First-principles data

According to PBEsol ΔSCF on r²SCAN+rVV10 geometries, a C atom (bonded to N and 3 C; C-N 1.49 Å, C-C 1.53 Å) of intact adsorbed SiH2(NHtBu)2 on bare CoSi2(111) slab whose topmost trilayer is Si–Co–Si (surface concentration Γ = 0.91 nm⁻²) (remark: its lab check passed, but had no case like this; at best metastable, as a reacted form is lower; the hole is probably overscreened in this small cell) has a core-level C 1s binding energy (from the Fermi level, calibrated to one measured line) of 286.37 eV.

According to r²SCAN-D4//PBE0-D3(BJ), the gas-phase reaction SiH3(dmae) → SiH3 + dmae (dmae: 2-dimethylaminoethoxo) (remark: not checked against measurements) has a bond dissociation enthalpy at 298 K of 406.3 kJ/mol.

At the transition-state theory on r²SCAN+rVV10 level, bis(cyclopentadienyl)ruthenium adsorbed on a full inhibitor layer of trimethoxy(propyl)silane (bound by Si(nPr)(OMe)3 → SiC6H15O3* + ½ H2; 1.9 per nm²) on bare Ru(0001) (1.57 nm² cell, gas at 10 Pa) (remark: not checked against measurements; with estimated vibrations) shows a log10 of the equilibrium fractional coverage by the intact molecule, ignoring reactions (250 °C) of -6.2.

According to harmonic transition-state theory on r²SCAN+rVV10//rev-vdW-DF2, the reaction AlH3F* → AlH3* + F* on Al/Ir-terminated IrAl(110) (remark: the same calculation in rev-vdW-DF2 missed its lab check on barriers; a bond is so stretched that an adsorbate may be little more than its pieces) has a log10 of the backward rate constant in s⁻¹ (300 °C, per site at unit coverages) of 12.0.

At the LAK + defect scattering theory level, Li on Ta's site in Ta (Im-3m) shows a residual resistivity in the dilute limit of 5.36 μΩ cm per at.%.

According to r²SCAN-D4//ωB97X-D3(BJ), gaseous CuCp(C2Me2) (name: (2-butyne)(cyclopentadienyl)copper) (remark: not checked against measurements) has a vertical ionization energy of 6.77 eV and an adiabatic ionization energy of 6.73 eV.

According to LAK on r²SCAN geometries, an O atom (bonded to 3 In and 1 Zn at 2.07 to 2.39 Å) in In-Zn-O in the amorphous phase (In:Zn at. ratio 1:3) (non-defective cell, melt-quench realization 1) (remark: such values missed their lab check; a learned potential made the glass) has a quadrupole coupling C_Q of ¹⁷O of -3.99 MHz.

At the r²SCAN on HSE06 geometries level, antisite gallium on the nitrogen sublattice in gallium mononitride (charge +2, spin 1, about C3v symmetry, nucleus: N with 4 Ga at 1.91 to 1.96 Å, 3.28 Å from the atom with the most spin, mean of 6 alike) (remark: in a test radical the isotropic part was over 25% off the all-electron value) shows an isotropic ¹⁴N hyperfine coupling a of 8.51 MHz and an axial ¹⁴N hyperfine coupling b (A∥ = a + 2b) of 2.10 MHz.

According to r2SCAN meta-GGA, a Zn atom (neighbours O at 1.91, 1.99, 2.09 and 2.26 Å; H at 1.81 Å; nearest metal Zn at 2.81 Å; 1.81 Å from the defect) at an O vacancy holding one H (charge +1; as H on metal; the missing O was bonded to 2 In, 1 Ga and 1 Zn; nearest metals In at 2.1 Å, Zn at 2.2 Å, Ga at 2.2 Å, In at 2.8 Å and Ga at 3.3 Å) in InGaZnO4 quenched into the amorphous state at 3 K ps⁻¹ (remark: not checked against measurements; a learned potential made the glass; includes a lasting rearrangement of the glass; without the cell's charged background, about 0.2 eV higher per unit of positive charge; with the core hole its sign may differ) has an initial-state Zn 1s binding-energy shift (relative to its element's mean in the defect-free film) of 0.14 eV and an initial-state Zn 1s binding-energy shift (relative to the same atom without the defect) of 0.05 eV.

At the LAK level, H on O's site in a stack of amorphous HfO2 between Ti3AlC(001) electrodes (N = 7.2×10¹³ cm⁻², 1.8 Å from the electrode's outermost plane at interface 1, site with 1 Al and 2 Hf bonds) (remark: one site in one model) shows a number of Bader electrons that the electrode gains from the defect of 0.42 and a Bader charge of the H atom of -0.81 e.

According to ωB97X-D3(BJ), gaseous SrBr2⁻ (doublet, anion of: strontium dibromide) has a Sr-Br distance (center to ligand) of 2.817 Å and a Br-Sr-Br angle of 121 degrees.

According to PBEsol + Boltzmann transport with a constant relaxation time, orthorhombic CaPdIn4 (Cmcm) (after r2SCAN structural relaxation, unit cell with a < c < b) (remark: the same calculation in r2SCAN missed its lab check on Hall coefficients for a constant mean free path) has an ordinary weak-field Hall coefficient at 295 K (negative if electron-like) (field along a) of 0.929 ×10⁻¹⁰ m³/C, an ordinary weak-field Hall coefficient at 295 K (negative if electron-like) (field along b) of 0.422 ×10⁻¹⁰ m³/C, an ordinary weak-field Hall coefficient at 295 K (negative if electron-like) (field along c) of 2.75 ×10⁻¹⁰ m³/C and an ordinary weak-field Hall coefficient at 295 K (negative if electron-like) (averaged over directions) of 1.37 ×10⁻¹⁰ m³/C.

At the rev-vdW-DF2 level, CH3CH2C* dissociation to CH3CHC* + H* at the (111) surface of iridium (remark: this method missed its lab check) shows an activation barrier from the adsorbed reactant of 0.79 eV.

At the rev-vdW-DF2 on r²SCAN+rVV10 geometries level, one Ag atom on free-standing nanoporous graphene with a F-terminated one-ring pore (6 C atoms removed, 6 rim atoms each bonded to one F) (remark: the same calculation in r2SCAN+rVV10 missed its lab check) shows a binding energy (at its deepest site, against the free atom, positive if bound) of 0.14 eV, an energy relative to the free atom (at the transition state for passing through) of 1.79 eV, an energy relative to an adatom on the pristine sheet (at its deepest site) of 0.02 eV and an energy relative to an adatom on the pristine sheet (at the transition state for passing through) of 1.96 eV.

According to ωB97M-V//PBE0-D3(BJ), the gas-phase reaction AlI2 → AlI + I (remark: not checked against measurements) has a bond dissociation enthalpy at 298 K of 137.2 kJ/mol, a Gibbs energy of reaction at 298 K and 1 bar of 107 kJ/mol, a Gibbs energy of reaction at 500 K and 1 bar of 85 kJ/mol and a Gibbs energy of reaction at 700 K and 1 bar of 64 kJ/mol.

According to r²SCAN + Boltzmann transport with a constant relaxation time, hexagonal LiPd (P-6m2) (crystal structure from r2SCAN) (remark: this method missed its lab check on Hall coefficients for a constant mean free path; so anisotropic that a polycrystal's value can lie far from the mean) has an ordinary weak-field Hall coefficient at 295 K (negative if electron-like) (field along a) of -1.30 ×10⁻¹⁰ m³/C, an ordinary weak-field Hall coefficient at 295 K (negative if electron-like) (field along c) of -1.86 ×10⁻¹⁰ m³/C and an ordinary weak-field Hall coefficient at 295 K (negative if electron-like) (averaged over directions) of -1.49 ×10⁻¹⁰ m³/C.